Calculated properties

r2SCAN predicts that an O atom (bonded to 3 In and 1 Zn at 2.12 to 2.15 Å) in amorphous In-Ga-Zn oxide (In:Ga:Zn = 4:1:1) (defect-free, quenched sample 5) (remark: such values missed their lab check; a learned potential made the glass) has a nuclear quadrupole coupling constant C_Q of ¹⁷O of 2.41 MHz and a quadrupolar asymmetry parameter ηQ of 0.51.
LDA gives monoclinic (P21/c) ZrO2 with Sr on 6.25% of the cation sites and compensating vacancies on 3.12% of the O sites (clamped to the polar phase's (001) plane at -2% biaxial strain, in its own lowest orientation, one quasi-random Zr30Sr2O62 cell) (remark: not checked against measurements) a total energy difference with respect to the Pca2_1 ferroelectric film of 12.0 meV per formula unit.
r2SCAN+rVV10 predicts that the band of the antisymmetric N-H stretch of weakly hydrogen-bonded NH2 bonded to Si (2 modes per cell) at the reacting site after the step N-H* + HfBr4 → N-HfBr3* + HBr on (0001) surface of β-Si₃N₄ bearing 6.0 NH₂ and 6.0 NH per square nanometer (A_cell = 1.5 nm²) (remark: such values missed their lab check in r2SCAN+rVV10; the product may have lower forms) has a harmonic wavenumber of the lowest mode in the band of 3563 cm^-1 and a highest harmonic frequency in the band of 3583 cm^-1.
PBEsol gives polar orthorhombic (Pca21) Hf0.25Zr0.75O2 with Mg on 6.25% of the cation sites and compensating vacancies on 3.12% of the O sites (stress-free, one quasi-random Zr23Hf7Mg2O62 cell, single domain, axis 1 the long one and 3 along the polarization as counted from fluorite) (remark: not checked against measurements) a d33 of -1.0 pm/V, a d31 of -0.2 pm/V, a d32 of -2.7 pm/V, a d15 of 0.1 pm/V, a d24 of 10.9 pm/V and a clamped-film piezoelectric coefficient d33,f along c of -2.01 pm/V.
LAK on r2SCAN geometries gives an O atom (bonded to 3 In and 1 Zn; 3.09 Å from the defect) at an O vacancy holding two H (charge +2; as one H on metal and a hydroxyl; the missing O was bonded to 3 In; nearest metals In at 1.9 Å, In at 2.2 Å, In at 2.7 Å, In at 3.1 Å and In at 3.3 Å) in amorphous oxide of In and Zn in the atomic ratio 5:1 (remark: such values missed their lab check; a learned potential made the glass) a nuclear quadrupole coupling constant C_Q of ¹⁷O of -1.43 MHz.
r2SCAN+rVV10 gives a single Nb adatom at a close-packed step of Nb(110) (remark: this method missed its lab check on barriers; the program warned about an electronic state; the slab's magnetism may be an artefact) an activation energy for hopping down over the step edge, starting at the upper edge of 1.581 eV and an ES barrier for descent by hopping, E_saddle(step) − E_saddle(terrace) of 1.199 eV.
rev-vdW-DF2 gives the step Al(N,N'-dimethylacetamidinate)* → Al* + N,N'-dimethylacetamidinate* on Co(0001) (Me-amd: N,N'-dimethylacetamidinate) a transition-state Al–N bond length for the bond being broken of 2.78 Å, a rigid-slab imaginary frequency at the first-order saddle point, given as a positive number of 98 cm^-1, a total net Bader charge of the adsorbed species in the TS geometry of 0.35 e and a ΔE_ZPE‡ for the forward reaction of -0.02 eV.
dielectric-dependent range-separated hybrid r2SCAN gives Te on S's site beside a vacancy of S across the layer in free-standing monolayer 2H-WS2 (remark: such values missed their lab check) a (0/-1) level relative to the valence band maximum of 2.29 eV, a (0/-1) level's depth below the conduction band minimum of 0.64 eV and a charge-state transition energy E(0/-1) on the absolute vacuum scale of -4.14 eV.
rev-vdW-DF2 gives 5 Mo(C₆H₆)₂ (g) + 3 SiH₃N(CH₃)₂ (g) → Mo₅Si₃ (s) + 10 C₆H₆ (g) + 3 CH₃NCH₂ (g) + 6 H₂ (g) (remark: this method missed its lab check, putting depositions too far uphill) a ΔE_elec of reaction of -6.56 eV, a free energy change of the reaction at 200 °C, 1 bar of each gas of -14.48 eV, a free energy change of the reaction at 300 °C, 1 bar of each gas of -15.99 eV and a free energy change of the reaction at 400 °C, 1 bar of each gas of -17.50 eV.
ωB97X-D3(BJ) predicts that gaseous MoH(Si(OH)3)Cp2 has an electric dipole moment of 1.68 D.
HSE06 on r2SCAN geometries gives the recoil ejection of SiCl2 from the surface of a-SiO₂ with OH (reconstructed) + 4.1 HCl nm⁻² (SiCl₂ with 2 Si-O bonds to the surface given a translational kick straight out along the normal, its Si starting 2.29 Å under the highest atom, in a 1.45 nm² cell at 0 K) (remark: not checked against measurements; a learned potential made the glass) an unrelaxed removal energy of neutral SiCl₂ (all atoms fixed) of 10.03 eV.
r2SCAN+rVV10 gives cation–anion codoped Pca2₁ ZrO₂ (Y on 3.12% of cation sites, Cl on 1.56% of anion sites) (0 GPa, Zr₃₁YO₆₃Cl quasirandom supercell, single configuration) (remark: not checked against measurements) a tr(ε∞)/3 of 5.06.
r2SCAN gives (111) cleavage with Mn replacing Ir atoms at the fracture plane in Ir in Fm3̄m, cubic (3.91 Mn atoms/nm² (1 per 4 primitive surface cells), charge-neutral supercell, cleaved between atomic layers 2.22 Å apart) (remark: not checked against measurements) a change in rigid work of separation per Mn atom relative to the pure crystal of -0.04 eV, an ideal cleavage strength (rigid separation) of 40.4 GPa and a change in peak cohesive stress (σ_max − σ_max,pure)/σ_max,pure of -4.8 %.
ωB97M-V/SMD//B3LYP-D4 predicts that water-induced Y–O bond scission in aqueous Y(OH)F(H₂O)-OY(OH)₂(H₂O) (a molecular model of Y₂O₃) (hydrolyzed in pure water, 3 more waters included explicitly) (remark: this method missed its lab check; the metal has fewer neighbors than in many solids, so may react far more easily than its film; the metal may hold too few waters; ωB97M-V's barriers on metals are below measured ones; forms with a further bridge, which can be much lower, were left out) has an activation free energy at 25 °C (largest rise from the reactants or any earlier minimum) of 36.6 kJ mol⁻¹ and a log10 of the per-bond transition state theory rate in s⁻¹ at 25 °C in pure H2O of 6.4.
PBEsol on HSE06 geometries gives a Ca-on-Hf substitution complexed with an O monovacancy (Ca_Hf–V_O) in monoclinic HfO₂ in P2₁/c, monoclinic (charge +1, spin 1/2, on the O site with 3 Hf at a mean 2.08 Å, about C1 symmetry, nucleus: O with 3 Hf at 2.04 to 2.19 Å, 2.54 Å from the atom with the most spin) (remark: this charge is never the stable one) an isotropic ¹⁷O hyperfine constant A_iso of -11.4 MHz, an anisotropic part b of the ¹⁷O hyperfine interaction (A∥ = a_iso + 2b) of -19.8 MHz, a ¹⁷O quadrupole coupling constant of -2.04 MHz and a net spin within the atom's Voronoi cell of 0.127 electrons.
r2SCAN on r2SCAN+rVV10 geometries predicts that the reaction Hf-O + H2 → Hf-H + H-O of one molecule with one Hf-O bond in amorphous Hf₂Si₂O₅N₂ network (one representative reaction site, r(Hf–O) = 2.17 Å, first shell of attacked Hf: 6 O + 1 N, of leaving O: 1 Si + 2 Hf, at 98° and 121° from the O–Hf bond) (remark: the same calculation in r2SCAN+rVV10 missed its lab check on reaction energies; a learned potential made the glass; other bonds change too; the search is unsure in glasses with a metal; the attacked bond doesn't fully break) has a reaction energy ΔE referenced to the isolated molecule and the bare glass, negative if favorable of 1.87 eV.
r2SCAN predicts that vanadium at an interstitial site in argutite (GeO₂) (most stable configuration on the diffusion path) (remark: not checked against measurements) has a relaxation volume of the defect with charge +3, electron chemical potential at the VBM of 20.5 Å3 and a trace of the relaxation volume tensor for q = +3, EF at the CBM of 45.2 Å3.
optB86b-vdW predicts that an antiparallel bilayer of GaSe-type AlSe on GaSe midway between AbbA BaaB and AbbA CbbC stacking (stacking written from the bottom layer up, anion sites capitalized, lattice mismatch fully accommodated by strain) (remark: not checked against measurements; sensitive to the choice of valence shells) has an energy relative to AbbA BaaB stacking of 12.98 meV per unit cell and a vertical distance between the nearest atomic planes of adjacent layers of 3.365 Å.
TASK on r2SCAN+rVV10 geometries predicts that γ-InSe (R3m) doped with Si on 6.25% of the In sites (1.1×10²¹ cm⁻³) (bulk, neutral dopants in a periodic supercell, site with 3 Se and 1 In neighbors above the layer midplane (along z), pristine r2SCAN+rVV10 lattice constants, 3m site symmetry, SOC neglected) (remark: not checked against measurements; another form is close in energy, and other methods may prefer it; its carriers are neither clearly free nor bound) has a doping-induced valence band edge shift (aligned at the host cores) of -0.098 eV, a Bloch character retained by the valence band edge of 96 % and a Si character at the top of the valence band of 0.8 %.
transition-state theory with Eckart tunneling on ωB97M-V//ωB97X-D3(BJ) gives the gas-phase ligand exchange Rh(hfac)(CO)2 + Si2H6 → RhH(CO)2 + CF3C(O)CHC(CF3)OSiH2SiH3 (hfac: hexafluoroacetylacetonate) (remark: not checked against measurements) a base-10 logarithm of the limiting high-pressure rate constant k∞ in cm³ molecule⁻¹ s⁻¹ at 100 °C of -29.6, a base-10 logarithm of the limiting high-pressure rate constant k∞ in cm³ molecule⁻¹ s⁻¹ at 200 °C of -26.5, a base-10 logarithm of the limiting high-pressure rate constant k∞ in cm³ molecule⁻¹ s⁻¹ at 300 °C of -24.4 and a base-10 logarithm of the limiting high-pressure rate constant k∞ in cm³ molecule⁻¹ s⁻¹ at 400 °C of -22.9.
PBEsol on r2SCAN geometries gives an additional iridium atom in the amorphous SrTiO₃ matrix (q = -1 e, Fermi level in mid-gap, arithmetic mean over the global-minimum sites of the cells) (remark: not checked against measurements; a learned potential made the glass) an E_sol (ref. bulk Ir) of 3.64 eV and a solution energy with a gas-phase Ir atom as reference of -4.74 eV.
HISS gives an As vacancy near the interface of Al2O3 on Ga-terminated GaAs(001) (1.7 Å into the GaAs from interface 1, the upper cation-terminated (001) face of GaAs against Al2O3) (remark: one site in one model; one charge is only metastable; includes a wider rearrangement of the stack; the same calculation in HSE06 missed its lab check) a thermodynamic charge transition level ε(+2/+1) referenced to the GaAs valence band maximum of -0.18 eV.
r2SCAN+rVV10 predicts that the band of the antisymmetric deformation of CH3 bonded to C (the lower in wavenumber of 2 such; one mode per cell) at the reacting site after the step AlMe2(OiPr) → AlMe(OiPr)* + Me* on clean (0001) surface of ruthenium (A_cell = 1.0 nm²) (remark: not checked against measurements; the product may have lower forms) has an IR intensity per cell with the field normal to the surface of 0.4 km/mol.
r2SCAN predicts that substitutional nitrogen (N_O) near the interface in an amorphous HfO₂-on-InGa₃Zn₂O₈ stack, both layers amorphous (site in the amorphous InGa₃Zn₂O₈ film, 2.3 Å off interface 1, bonds to 2 gallium and 1 indium) (remark: one site in one model; the glass itself may hold the carrier; includes a wider rearrangement of the stack; not converged with the cell's size; the same calculation in HSE06 missed its lab check) has a +1/0 CTL referenced to the VBM of amorphous InGa₃Zn₂O₈ of 1.21 eV and a 0/-1 CTL referenced to the VBM of amorphous InGa₃Zn₂O₈ of 1.56 eV.
optB86b-vdW on r2SCAN geometries predicts that Ge diffusing by the vacancy mechanism in ZrC in Fm3̄m, cubic (at a Zr lattice site with a paired Zr vacancy, rich limits bounded by the pure elements or by spontaneously forming vacancies, no competing compounds included) (remark: the same calculation in r2SCAN missed its lab check; a lower path may be missing; diffusion in real samples may be far faster) has a Zr-rich activation energy for diffusion via equilibrium vacancies of 9.55 eV and a C-rich activation energy for diffusion via equilibrium vacancies of 8.36 eV.
RPBE//rev-vdW-DF2 predicts that the elementary step SiClI* → SiI* + Cl* on the Si-terminated (210) surface of HfSi (cell with b < c < a) has an activation energy (Ea) relative to the adsorbed reactant state of 0.12 eV.
r2SCAN gives interstitial O in amorphous In-Ga oxide (In:Ga = 1:1) (charge 0, as a peroxide ion, with O bonded to Ga at 1.91 Å, In at 2.38 Å, and O bonded to In at 2.12 Å, In at 2.13 Å) (remark: a learned potential made the glass) an O–O bond distance of 1.448 Å, a highest defect-mode frequency in the harmonic, fixed-host approximation of 934 cm^-1 and an average partial charge of that oxygen from Bader analysis of -0.70 e.
HISS predicts that interstitial-type H defect near the boundary of non-crystalline HfO₂ on non-crystalline SiO₂ (on the a-SiO₂ side, 3.4 Å from interface 1, bonds: 1 O at charge +1, 1 Si at charge -1, Fermi level at the valence band maximum of a-HfO₂, chemical potential from H₂ molecules) (remark: one site in one model; not checked against measurements) has a formation energy of the +1 charge state of -3.06 eV, a formation energy of the 0 charge state of 2.83 eV and a formation energy of the -1 charge state of 5.47 eV.
HISS + one-dimensional multiphonon theory with HSE06 coupling gives a Zn monovacancy (V_Zn) in zinc blende ZnTe (total magnetization (μB): 0 for q = 0, 1 for q = -1) (remark: the spin is unsure; one vibration describes it poorly; other routes probably dominate; such values missed their lab check badly, and real capture can be far faster) an electron capture cross-section σn at 300 K via direct multiphonon emission, defect charge q = 0 before capture of 7.7e-20 cm².
HSE06 on r2SCAN geometries gives MgZnO2 (Pmc21) with Sb on 12.5% of the Mg sites (2.6×10²¹ cm⁻³) (ordered alloy, periodic array of neutral dopants, at the undoped r2SCAN lattice, site symmetry m, no spin-orbit coupling) (remark: not checked against measurements) a calculated bandgap of the undoped material of 3.845 eV.
RPBE//r2SCAN+rVV10 predicts that the etch step (*Ge)2(*GeH)Ge(OCH3) + HCl(g) → (*Ge)2GeCl(OCH3) + *GeH2 (HCl breaking the Ge-Ge dimer bond) on H-terminated Ge(100)-(2×1) (one H per dimer atom) (1.28 nm² slab model) (remark: r2SCAN+rVV10 missed its lab check on barriers) has a barrier height relative to the separated reactants of 1.40 eV and a backward activation energy Ea,b of 1.38 eV.
PBEsol gives the band of the bend of OH bonded to Ga and In (the lower in wavenumber of 2 such; one mode per cell) at the reacting site before the step O-ZrCl3* + H2O → O-ZrCl2(OH)* + HCl (earlier: ZrCl4 binds at O-H and loses Cl as HCl) on amorphous InGaZnO₄ surface with 6.9 OH groups per nm² (A_cell = 1.2 nm²) (remark: not checked against measurements; one small patch, and a learned potential made the glass; other bonds also changed, which the equation doesn't show; less sure, as it couples to atoms that were held) an IR intensity per cell with the field normal to the surface of 0.3 km/mol.